First-principles data

HSE06@PBE predicts that antifluorite beryllium carbide ((001) in-plane biaxial strain of -3%) has a calculated Eg (direct) of 4.957 eV.
PBEsol on HSE06 bands+SOC gives tetragonal Ca2ZnN2 in I4/mmm a Tr(μh)/3 at T = 300 K of 31.63 cm²/Vs, a μh,ab (300 K) of 39.49 cm²/Vs and a hole drift mobility μp (∥ c, T = 300 K) of 15.90 cm²/Vs.